{"compound": "GeCrTe₃", "space_group": "R3̄, No. 148", "method": "DFT (PBEsol)", "remark": "doubtful: it includes the strain energy of another functional's geometry", "E_f [eV per atom]": -0.10}
{"compound": "ordered PbSe₀.₂Te₀.₈", "space_group": "C2/m, No. 12", "method": "DFT (PBE)", "atomic volume [Å³ per atom]": 34.3}
{"compound": "In2Ga2SSe3", "space_group": "Cm", "method": "r2SCAN+D3(BJ)", "E_f [eV per atom]": -0.67}
{"compound": "B2 MgSc", "space_group": "Pm-3m", "system": "(110) surface, 7.6 Å film", "method": "DFT (PBEsol)", "N(E) within ~0.2 eV of EF [states/eV per atom]": 1.542}
{"compound": "ordered HfGe₀.₅Si₀.₅Te", "space_group": "P4̄m2, No. 115", "method": "DFT (r2SCAN)", "remark": "doubtful: it relaxed to a cell whose proportions differ from the given one's by over 8%", "N(E) within ~0.4 eV of EF [states/eV per atom]": 0.214}
{"compound": "HfNb₂CN₂", "space_group": "P3̄m1, No. 164", "method": "DFT (PBE)", "N(E) within ~0.4 eV of EF [states/eV per atom]": 0.359}
{"compound": "HfZrS2Te2", "space_group": "Pm", "method": "rev-vdW-DF2", "N(E) within ~0.2 eV of EF [states/eV per atom]": 0.215}
{"compound": "Mg4Sb2O", "space_group": "I4/mmm", "method": "HSEsol", "calculated energy band gap [eV]": 0.68}
{"compound": "FePd₃", "space_group": "Pmmm, No. 47", "system": "(110) slab, 6.7 Å film", "method": "DFT (PBE)", "γ_surf [J m-2]": 1.43}
{"compound": "SnSTe", "space_group": "P3m1", "system": "sheet, 3 layers", "method": "PBE+D3(BJ)", "N(E) within ~0.2 eV of EF [states/eV per atom]": 0.358}
{"compound": "triclinic RuP₄", "system": "(001) slab, 11.7 Å film", "method": "DFT (PBEsol)", "ionisation energy [eV]": 5.01}
{"compound": "chalcopyrite MgSiAs2", "space_group": "I-42d", "system": "Te substituting for As, 1 in 16", "method": "DFT (LDA)", "remark": "doubtful: it includes the strain energy of another functional's geometry", "substitution energy [eV]": 1.10}
{"compound": "Hf4ZrN5", "space_group": "Immm", "system": "(010) surface, 9.0 Å film", "method": "optB88-vdW", "vacuum work function [eV]": 2.49}
{"compound": "Ta₂Si", "space_group": "I4/mcm, No. 140", "method": "DFT (PBE)", "N(E) within ~0.2 eV of EF [states/eV per atom]": 0.562}
{"compound": "B2 CoFe", "space_group": "Pm-3m", "system": "(110) surface, 12.1 Å film", "method": "EAM (force field)", "γ_surf [J m-2]": 1.75}
{"compound": "NiZnAs₂Te₂", "space_group": "Pmn2₁, No. 31", "system": "(100) slab, 4.3 Å film", "method": "PET-OMat-S (machine-learned potential)", "γ_surf [J m-2]": 0.28}